Computed values

According to HISS, a nearest-neighbor C(O)–Cuᵢ pair in α-quartz silicon dioxide (spin state with total moment 1 μB for defect charge -2 and 0 μB for defect charge -3, metastable form of the defect at charge -2) (remark: one charge is never the lowest (negative U); an unsure charge correction; this method missed its lab check) has an E(−2/−3) - E_VBM of 6.59 eV and an E_CBM - E(−2/−3) of 2.38 eV. At the DD-RSH-CAM level, Li on B's site in zinc-blende BP [F-43m] shows an E(+1/0) - E_VBM of 0.37 eV, an E_CBM - E(+1/0) of 1.58 eV, an E(0/−1) - E_VBM of 0.63 eV, an E_CBM - E(0/−1) of 1.32 eV, an E(−1/−2) - E_VBM of 1.21 eV and an E_CBM - E(−1/−2) of 0.74 eV. According to PBEsol on r2SCAN geometries, an extra W atom in hydrogenated amorphous silicon, with 10% H (mean over cells' lowest sites) (remark: not checked against measurements; a learned potential made the glass; this method may prefer other sites; charge or spin leaves the guest in some cells) has an E(+1/0) - E_VBM of 0.21 eV. According to hybrid DFT (HSE06), the Cu(Ge) defect in tetragonal germania (M_tot = 2 μ_B at q = -1, M_tot = 1 μ_B at q = -2) has an E(−1/−2) - E_VBM of 2.47 eV and an E_CBM - E(−1/−2) of 1.30 eV. At the hybrid DFT (HSE06) level, Rh on Al's site in luzonite Ga3AlAs4 [P-43m] (an ordered alloy) (remark: less sure for a partly filled d or f shell; a charge may not be stable; a lower state may be missing) shows an E(+2/+1) - E_VBM of 0.08 eV and an E_CBM - E(+2/+1) of 1.60 eV. According to DD-RSH-CAM, interstitial N in rhombohedral LaAlO3 [R-3c] (remark: a lower state may be missing; r2SCAN misplaces the host's 4f levels; the host's gap may be too wide; this method missed its lab check) has an E(+3/+2) - E_VBM of 2.00 eV, an E_CBM - E(+3/+2) of 4.42 eV, an E(+2/0) - E_VBM of 2.55 eV, an E_CBM - E(+2/0) of 3.87 eV, an E(0/−1) - E_VBM of 3.52 eV and an E_CBM - E(0/−1) of 2.89 eV. At the hybrid DFT (HSE06) level, the Ag(Sn) defect in rutile stannic oxide [P4₂/mnm] (M_tot = 2 μ_B at q = -1, M_tot = 1 μ_B at q = -2) shows an E(−1/−2) - E_VBM of 2.77 eV and an E_CBM - E(−1/−2) of 0.09 eV. According to r2SCAN+rVV10 with HSE06 band edges, Nb on Cd's site in Mg3CdTe4 [P-43m] (an ordered alloy) (remark: spin-orbit coupling matters here, and is left out; less sure for a partly filled d or f shell; the host's gap may be too narrow) has an E(+2/+1) - E_VBM of 0.34 eV, an E_CBM - E(+2/+1) of 2.41 eV, an E(+1/0) - E_VBM of 1.95 eV and an E_CBM - E(+1/0) of 0.80 eV. According to DD-r2SCAN, a nearest-neighbor Sn(Si)–Zn(Si) pair in diamond cubic silicon [Fd-3m] (M_tot = 0 μ_B at q = 0, M_tot = 1 μ_B at q = -1) has an E(0/−1) - E_VBM of 0.41 eV and an E_CBM - E(0/−1) of 0.74 eV. At the PBEsol on r2SCAN geometries level, interstitial La in amorphous ZrSiO₄ (average of the lowest-energy sites of the cells) (remark: not checked against measurements; a learned potential made the glass; charge or spin leaves the guest in some cells) shows an E(+3/+2) - E_VBM of 2.93 eV. According to DD-r2SCAN, a nearest-neighbor N(O)–Sn(Ga) pair in IGZO (InGaZnO₄) [P2/m] (cation-ordered model, O sublattice site surrounded by 2 Ga + 2 Zn at 2.03 Å on average, spin moment 1 μB at charge +1 and 0 μB at charge 0, higher-energy local minimum at charge 0) has an E(+1/0) - E_VBM of 2.06 eV and an E_CBM - E(+1/0) of 2.02 eV. At the DD-r2SCAN level, the Cu(Al) defect in sapphire (aluminum oxide) (M_tot = 2 μ_B at q = 0, M_tot = 1 μ_B at q = -1) shows an E(0/−1) - E_VBM of 3.37 eV and an E_CBM - E(0/−1) of 6.78 eV. According to DD-RSH-CAM + a hydrogenic model with r2SCAN's band mass, the Naᵢ defect in ordered Mg₀.₅Zn₀.₅Se [P-4m2] (alloy with an ordered atomic arrangement) (remark: a lower state may be missing; this method missed its lab check) has an E(+1/0) - E_VBM of 3.71 eV and an E_CBM - E(+1/0) of 0.04 eV. According to HISS, the Hᵢ defect in zircon (ZrSiO₄) (M_tot = 0 μ_B at q = +1, M_tot = 1 μ_B at q = 0) (remark: one charge is never the lowest (negative U); this method missed its lab check) has an E(+1/0) - E_VBM of 6.38 eV and an E_CBM - E(+1/0) of 1.04 eV. According to PBEsol on r2SCAN geometries, an extra tungsten atom in amorphous hydrogenated silicon carbide (a-SiC:H) with H content of 42% (average of the lowest-energy sites of the cells) (remark: not checked against measurements; the glass is a bond-switching model; charge or spin leaves the guest in some cells; inside a band) has an E(+3/+2) - E_VBM of -1.01 eV. According to DD-r2SCAN, a nearest-neighbor C(N)–V(O) pair in disilicon dinitride oxide (Si₂N₂O) [Cmc2₁] (most stable geometry for each charge state) (remark: not checked against measurements) has an E(0/−1) - E_VBM of 3.67 eV, a pressure derivative of the (0/-1) level position above the valence-band maximum of 17 meV/GPa and a linear pressure coefficient of E_CBM − ε(0/-1) of 46 meV/GPa. At the PBEsol on r2SCAN geometries level, interstitial Ti in amorphous Si₂N₂O (average of the lowest-energy sites of the cells) (remark: not checked against measurements; a learned potential made the glass; the guest binds to a flaw of the glass in some cells; this method may prefer other sites; inside a band) shows an E(+3/+2) - E_VBM of -0.72 eV. At the hybrid DFT (HSE06) level, a nearest-neighbor V(Ga)–Hᵢ pair in cubic gallium antimonide (most stable geometry for each charge state) (remark: not checked against measurements) shows an E(−1/−2) - E_VBM of 0.23 eV, a pressure derivative of the (-1/-2) level position above the valence-band maximum of -1 meV/GPa and a linear pressure coefficient of E_CBM − ε(-1/-2) of 154 meV/GPa. At the PBEsol on r2SCAN geometries level, an extra Ni atom in hydrogenated amorphous silicon carbonitride (SiCN:H) with 39% H (mean over cells' lowest sites) (remark: not checked against measurements; the glass is a bond-switching model) shows an E(+1/0) - E_VBM of 0.69 eV. According to DD-RSH-CAM, the Cuᵢ defect in silicon carbodiimide nitride (Si₂CN₄) [Aea2] (remark: a lower state may be missing; less sure for a partly filled d or f shell; the carriers may be the host's own; a charge may not be stable; this method missed its lab check) has an E(−2/−3) - E_VBM of 6.01 eV and an E_CBM - E(−2/−3) of 1.45 eV. According to hybrid DFT (HSE06), O at an interstitial site in a-In₂O₃ (site hosting a peroxo group at defect charge 0, one O bound to two In (2.16, 2.22 Å) and the other to three In (2.11, 2.33, 2.53 Å)) (remark: a learned potential made the glass; not checked against measurements, and a related check on crystals missed; one site in one model) has an E(0/−2) - E_VBM of 1.36 eV. According to DD-r2SCAN, a vanadium dopant on a Si site in zinc-blende silicon carbide (most stable geometry for each charge state) (remark: not checked against measurements) has an E(0/−1) - E_VBM of 2.18 eV, a pressure derivative of the (0/-1) level position above the valence-band maximum of 16 meV/GPa and a linear pressure coefficient of E_CBM − ε(0/-1) of -18 meV/GPa. At the DFT (r2SCAN) level, a nearest-neighbor La(Hf)–V(O) pair in hafnium orthosilicate (HfSiO₄) [I4₁/amd] (most stable geometry for each charge state) (remark: not checked against measurements) shows an E(−1/−2) - E_VBM of 5.67 eV, a pressure derivative of the (-1/-2) level position above the valence-band maximum of 12 meV/GPa and a linear pressure coefficient of E_CBM − ε(-1/-2) of 13 meV/GPa. According to DFT (r2SCAN), B on Be's site next to a vacancy of Be in wurtzite BeO [P63mc] (in its lowest form at each charge) (remark: not checked against measurements) has an E(0/−1) - E_VBM of 1.31 eV, a pressure derivative of the (0/-1) level position above the valence-band maximum of 8 meV/GPa and a linear pressure coefficient of E_CBM − ε(0/-1) of 41 meV/GPa. At the DFT (r2SCAN) level, a nearest-neighbor Li(Ga)–Mg(Ga) pair in hexagonal gallium(III) nitride (M_tot = 2 μ_B at q = -1, M_tot = 1 μ_B at q = -2) (remark: the pair isn't bound at some charges; this method missed its lab check) shows an E(−1/−2) - E_VBM of 0.57 eV and an E_CBM - E(−1/−2) of 1.79 eV. According to HISS, the Pb(Cd) defect in zinc-blende cadmium telluride [F-43m] (M_tot = 0 μ_B at q = +2, M_tot = 1 μ_B at q = +1) (remark: this method missed its lab check) has an E(+2/+1) - E_VBM of 0.20 eV and an E_CBM - E(+2/+1) of 1.65 eV. According to DFT (r2SCAN), a nearest-neighbor W(Hf)–V(O) pair in monoclinic hafnia [P2₁/c] (O site surrounded by 3 Hf atoms averaging 2.08 Å away, m_tot(q = 0) = 2 μB, m_tot(q = -1) = 3 μB, q = 0 not in its ground-state configuration) (remark: this method missed its lab check) has an E(0/−1) - E_VBM of 3.55 eV and an E_CBM - E(0/−1) of 1.04 eV. At the dielectric-dependent range-separated hybrid r2SCAN level, Re adsorbed on free-standing single-layer 2H-MoS₂ (remark: the same atoms are lower as another defect; such values missed their lab check) shows an E(+2/+1) - E_VBM of -0.23 eV, an E_CBM - E(+2/+1) of 2.98 eV, a vacuum-aligned ε(+2/+1) of -6.89 eV, an E(+1/0) - E_VBM of 1.02 eV, an E_CBM - E(+1/0) of 1.73 eV and a vacuum-aligned ε(+1/0) of -5.64 eV. At the G₀W₀@r2SCAN + r2SCAN relaxation energies level, the Asᵢ defect in sphalerite (zinc sulphide) (remark: a lower state may be missing; an unsure finite-size correction; may be too deep; a charge may not be stable; the host's gap may be too narrow; the guest may have taken a host atom's site; not converged with the cell's size; not checked against measurements) shows an E(+3/+2) - E_VBM of 0.88 eV. According to hybrid DFT (HSE06), the Asᵢ defect in ordered In₀.₅Al₀.₅P [P-4m2] (remark: a lower state may be missing; a charge may not be stable; this method missed its lab check) has an E(+3/+1) - E_VBM of 0.03 eV and an E_CBM - E(+3/+1) of 2.24 eV. At the r2SCAN with HSE06 band edges + a hydrogenic model with r2SCAN's band mass level, the Si(Bi) defect in Aurivillius-phase SBT [Cmc2₁] (remark: the host's gap is unsure; this method missed its lab check) shows an E(+1/0) - E_VBM of 3.77 eV and an E_CBM - E(+1/0) of 0.00 eV. According to hybrid DFT (HSE06), Al on Ga's site next to a vacancy of O in β-Ga2O3 [C2/m] (on the Ga site with 6 O neighbours at a mean 2.00 Å and the O site with 4 Ga neighbours at a mean 2.01 Å, net spin 0 μB at charge +2 and 1 μB at charge +1, in a metastable form at charge +1) (remark: one charge is never the lowest (negative U); it has rearranged away from the named sites; the pair isn't bound at some charges) has an E(+2/+1) - E_VBM of 3.92 eV and an E_CBM - E(+2/+1) of 0.29 eV.